Calculated properties

Q: What does MACE-MPA-0 (machine-learned potential) give for N-site S (site 3 of 3) in CN₃Nb₂Ti₂ (space group P4mm, No. 99) (substitution level 1/12)?
A: The energy of substitution is 2.17 eV.

Task: estimate the PBEsol result for AuGa₂Sc₃ (space group P4/mmm, No. 123).
Answer: V/N 18.5 Å^3/atom

Q: What does HSE06 give for the (100) surface of Fr2Na3Br5 (space group C2/m) (13.2 Å film)?
A: The surface energy σ is 0.18 J/m^2.

Task: estimate the r2SCAN+SOC result for the (112̄0) BaCu surface (space group R3̄m, No. 166) (4.4 Å thick film).
Answer: DOS within ~0.2 eV of E_F 0.545 states/eV per atom

Task: estimate the HSEsol result for the (110) NZnZr₃ surface (space group Cmcm, No. 63) (12.7 Å thick film).
Answer: calculated energy band gap 0.00 eV

Task: estimate the r2SCAN result for Hf6InGaN (space group P3m1).
Answer: R(589 nm) 49.21 %, optical constant n at 589 nm 3.019, k (589 nm) 2.761, optical constant n at 193 nm 1.765 and k (193 nm) 2.037

Q: What does PBEsol give for the (101̄0) InS₂Te surface (space group R3̄m, No. 166) (10.9 Å thick film)?
A: The DOS within ~0.2 eV of E_F is 0.155 states/eV per atom.

Q: What does r2SCAN give for the (010) AsScTe surface (space group Pnma, No. 62) (5.8 Å thick film)?
A: The surface energy σ is 0.96 J/m^2.

Q: What does r2SCAN+SOC give for La₆P₂RhS₃ (space group C2/m, No. 12)?
A: The DOS within ~0.4 eV of E_F is 0.483 states/eV per atom.

Q: What does SOGGA give for Ba3ZrRu2O9 (space group P63/mmc) (remark: doubtful: it includes the strain energy of another functional's geometry)?
A: The ΔE_f is -2.40 eV/atom.

Task: estimate the LDA result for a neutral Pb vacancy (site 3 of 4) in Pb7STe6 (space group C2/m) (42-atom cell).
Answer: calculated maximum gap around the Fermi energy 0.706 eV and calculated ε(lowest unoccupied) − ε(highest occupied) 0.000 eV

Q: What does r2SCAN give for O-site H (next to 1 Hf and 2 Zr) in ordered Hf₀.₂₅Zr₀.₅Ti₀.₂₅O₂ (space group C2/m, No. 12) (substitution level 1/24)?
A: The energy of substitution is 5.51 eV.